compound & case & theory & remark & result \\
\hline
wurtzite AlN with 16.7% Mg and 8.33% Ta on the cation sublattice & (0001) film, -2% biaxial strain, one Al₃₆Mg₈Ta₄N₄₈ SQS & GGA-PBEsol & the same calculation in r2SCAN+rVV10 missed its lab check & piezoelectric coupling coefficient kt^2 6.3 % \\
tetragonal (P42/nmc) Hf0.5Zr0.5O2 with Y on 6.25% of the cation sites, Ge on 3.12% of the cation sites and compensating vacancies on 1.56% of the O sites & stress-free, one quasi-random Zr15Hf14Y2GeO63 cell & HSE & not checked against measurements & calculated electronic band gap (counting any defect levels) 5.82 eV \\